Calculated properties

Crystal & System & Theory & Remark & Result \\
\hline
amorphous Ga-Zn oxide (Ga:Zn = 5:1) & Ga atom (bonded to 5 O at 1.83 to 2.05 Å) (the lower in coupling of 2 such), defect-free, quenched sample 8 & r2SCAN & such values missed their lab check; a learned potential made the glass & ⁷¹Ga quadrupole coupling C_Q (eQV_zz/h) -19.8 MHz; asymmetry η$_Q$ of the quadrupole coupling tensor 0.20 \\
amorphous Ga-Zn-O with Ga:Zn = 2:1 & Ga atom (bonded to 4 O; 4.00 Å from the defect) at interstitial H (charge +1; as a hydroxyl; nearest metals Ga at 2.5 Å, Zn at 2.6 Å, Ga at 3.2 Å, Zn at 3.3 Å and Ga at 3.3 Å) & r2SCAN & such values missed their lab check; a learned potential made the glass; includes a lasting rearrangement of the glass; the sign means little, as η is near 1 & ⁷¹Ga quadrupole coupling C_Q (eQV_zz/h) -6.2 MHz; asymmetry η$_Q$ of the quadrupole coupling tensor 0.99 \\
amorphous In-Ga-O with In:Ga = 1:5 & Ga atom (bonded to 4 O; 3.63 Å from the defect) at an O vacancy holding one H (charge +1; as H on metal; the missing O was bonded to 3 Ga; nearest metals Ga at 1.5 Å, Ga at 1.9 Å, Ga at 3.4 Å, Ga at 3.6 Å and Ga at 3.6 Å) & LAK on r2SCAN geometries & such values missed their lab check; a learned potential made the glass; includes a lasting rearrangement of the glass & ⁷¹Ga quadrupole coupling C_Q (eQV_zz/h) 29.9 MHz \\
amorphous-phase Ga$_2$O$_3$ & Ga atom (bonded to 5 O; to 4 O without the defect; 3.43 Å from the defect) at an O vacancy (charge +2; the missing O was bonded to 3 Ga; nearest metals Ga at 1.9 Å, Ga at 1.9 Å, Ga at 2.0 Å, Ga at 3.1 Å and Ga at 3.2 Å) & r2SCAN & such values missed their lab check; a learned potential made the glass & ⁷¹Ga quadrupole coupling C_Q (eQV_zz/h) 14.7 MHz; asymmetry η$_Q$ of the quadrupole coupling tensor 0.29 \\